Calculated properties

C5Cl3MnO5Sn (P21/c), +1% biaxial strain in the (001) plane by rVV10 -> theoretical electronic band gap 3.07 eV
KIn3Sb2Te2 (P-4m2) by r2SCAN (remark: without LO-TO splitting) -> highest-frequency Γ mode without LO–TO splitting 183 cm^-1
Pt2NiAl3 (P-4m2), at 4 GPa by EAM (force field) -> volume 15.7 Å3/atom
Ir₂BiAsS₂ (P2₁) by PBEsol -> theoretical minimum direct band gap 1.162 eV
Mg2SbP3 (Cmc21) by DD-r2SCANH -> theoretical electronic band gap 1.63 eV
MnCoIn (I4mm) by HSE06 -> density of states within about 0.2 eV of the Fermi energy 0.381 states/eV per atom, spin polarization around the Fermi energy -41.25 %, maximum local spin moment 4.074 Bohr magnetons
CrFe4Rh (F-43m), +2.25% biaxial strain in the (001) plane by r2SCAN -> density of states within about 0.2 eV of the Fermi energy 0.967 states/eV per atom, spin polarization around the Fermi energy 59.90 %, maximum local spin moment 3.241 Bohr magnetons
K₂PdZn₂Cl₈ (C2/m) by PBEsol (remark: doubtful) -> reciprocal of the direction-averaged inverse hole effective mass 2.751 mₑ
ordered Ba₀.₂₅Sr₀.₇₅PtTe (C2/m), +1% uniaxial strain along [010] by HSE06 -> strain energy 1.194 meV per atom, applied uniaxial stress (σ > 0 for tension) 1.238 GPa
Fe₃Au₈ (C2/m), on the lattice of Fe3Pd8 by PBEsol -> longitudinal wave speed c_L in a polycrystal 4.571 km/s, transverse acoustic velocity v_T in polycrystalline form 1.821 km/s, Debye temperature from elastic constants 255.3 K
IrAlO₄ (Pmmm), Pmmm order with 50% unlike pairs by r2SCAN -> volume 9.8 Å3/atom
ordered InP₀.₂₅As₀.₅Sb₀.₂₅ (I4̄) by HSE06 -> photon energy at which the absorption coefficient reaches 10 μm⁻¹ 1.952 eV, reflectivity at 589 nm 37.91 %, real part of the complex refractive index at 589 nm 4.071, k (589 nm) 0.715, real part of the complex refractive index at 193 nm 1.254, k (193 nm) 2.540
Cd₃SeTe₂ (P3̄m1) by PET-OMAD-S (machine-learned potential) -> Voigt–Reuss–Hill shear modulus 22.61 GPa, Young's modulus E in the Hill approximation 59.65 GPa, Poisson's ratio (Voigt–Reuss–Hill average) 0.319, longitudinal wave speed c_L in a polycrystal 3.411 km/s, transverse acoustic velocity v_T in polycrystalline form 1.759 km/s, Debye temperature from elastic constants 199.4 K
C₂₆H₁₆Te₂ (P2/c) by rVV10 -> formation energy from the elements 0.00 eV per atom
Mn₃Pt₄Cu (P4/mmm) by r2SCAN (remark: not the ground state; doubtful: it relaxed to a cell whose proportions differ from the given one's by over 8%) -> volume 14.6 Å3/atom
C₁₀H₇Sb₃ (P1̄) by HSE06+D3 -> volume 16.1 Å3/atom